Calculated properties

Ag3Sn (Pm-3m, no. 221) was studied in RPBE, where its avg. Fermi velocity vF equals 11.38 10⁵ m/s.

Within MS2, B2 MgPd (+2% biaxial strain parallel to (001), zero out-of-plane strain) (remark: doubtful) is found to have an avg. Fermi velocity vF of 6.072 10⁵ m/s and a strain-induced change in total energy of 6.214 meV per atom.

hexagonal close-packed rhenium was studied in revPBE (remark: doubtful), where its avg. Fermi velocity vF equals 5.157 10⁵ m/s.

Within DFT (LDA), CaSn (Cmcm, no. 63) (remark: doubtful) is found to have an avg. Fermi velocity vF of 3.742 10⁵ m/s.